LDA run on NbFeCoSi (F-43m), (110) surface, 4.1 Å film finished: magnetization M = 0.00 μB per atom